formula; system; functional; remark; relative contribution of the named vibration to the band [%]
hydroxylated α-cristobalite SiO₂(101) (single silanols, 4.9 OH/nm²); "band of the bend of OH bonded to Si (the 3rd highest in wavenumber of 3 such; 2 modes per cell) at the reacting site after the step Hf-O-H* + ZrCl4 → Hf-O-ZrCl3* + HCl (earlier: HfCl4 binds at O-H and loses Cl as HCl, then H2O replaces the grafted group's Cl with OH, releasing HCl (three times)), computational cell 1.6 nm² in area"; r²SCAN+rVV10; "the product may have lower forms; less sure, as it couples to atoms that were held"; 78